DFT results

## CaCo2BP [I4mm], (100) surface, 3.6 Å film
HSE06 hybrid DFT results
near-Fermi-level density of states (DOS, window half-width ≈ 0.2 eV): 0.524 states/eV per atom